First-principles data

The C_{P}–C_{P} center in zinc-blende indium phosphide (charge +2, atom: C with 1 C at 1.26 Å and 1 In at 2.32 Å, part of the defect) was studied in DFT-r2SCAN (remark: leaves out electrons in basins with no nucleus), where its Bader charge of C (ground state) equals -0.25 e. A C atom (bonded to 3 H and Si; one of 3 alike) of intact adsorbed SiMe3Cl on adsorbate-free Cu (100) facet (coverage 0.99 per nm²) was studied in r²SCAN on r²SCAN+rVV10 geometries (remark: the hole is probably overscreened in this small cell), where its Bader charge of C (with the core hole, counting its charge) equals -1.47 e and its adsorbate's gain of Bader electrons with the core hole (which overstates the charge transfer) equals 0.32. A C atom (in C2H6N; bonded to 3 H and N; one of 2 alike) of the adsorbed product of the step Hf(NMe2)4 → Hf(NMe2)3* + NMe2* on pristine InAs (110) facet (coverage 0.64 per nm²) was studied in r²SCAN on r²SCAN+rVV10 geometries (remark: the product may have lower forms), where its Bader charge of C (ground state) equals 0.42 e, its Bader charge of C (with the core hole, counting its charge) equals -0.75 e and its adsorbate's gain of Bader electrons with the core hole (which overstates the charge transfer) equals 0.21. A C atom (bonded to 3 H and C) of intact adsorbed EtOH on adsorbate-free Ta (110) facet (coverage 0.81 per nm²) was studied in r²SCAN on r²SCAN+rVV10 geometries (remark: at best metastable, as a reacted form is lower), where its Bader charge of C (ground state) equals 0.02 e, its Bader charge of C (with the core hole, counting its charge) equals -1.14 e and its adsorbate's gain of Bader electrons with the core hole (which overstates the charge transfer) equals 0.39.